At the r2SCAN level, MgAl2O4 [P4122] shows a volumetric mass density of 3.65 g/cm³, an energy relative to the most stable decomposition products of 19 meV/atom and a cohesion energy of 6.13 eV atom⁻¹. Experimentally, MgAl2O4 (Fd-3m) has a cohesive energy of 6.101 eV per atom. Experimentally, MgAl2O4 (spinel, Fd-3m) has a density of 3.55 g/cm³.
At the r2SCAN level, MgSc₂HfSe₆ [R3] shows a volumetric mass density of 5.28 g/cm³, an energy relative to the most stable decomposition products of 65 meV/atom and a cohesion energy of 4.81 eV atom⁻¹.